Computed values

We ran AM05 on trigonal Ni2Cu3In5 in P3m1 and found that its near-Fermi-level density of states (DOS, window half-width ≈ 0.2 eV) is 0.524 states/eV per atom.